We ran a search for hops corrected in HSE06 (with a learned potential, which alone relaxed some or all structures) on orthorhombic TiCdO3 (Pnma) (ion: O, by: vacancy, directions: 1) (remark: here with no correction for the supercell's size) and found that its V_O hopping barrier E_mig for the easiest percolating pathway at the HSE06 level is 0.32 eV.
When MgNiO2 (I4/mmm) (ion: O, by: vacancy, directions: 1) is calculated with HSE06 (on a learned potential's structures, which DFT didn't relax again where its forces were small, with any size correction from that potential's own relaxations, and in HSE06's lattice) (remark: here with no correction for the supercell's size), the V_O hopping barrier E_mig for the easiest percolating pathway at the HSE06 level is 2.78 eV.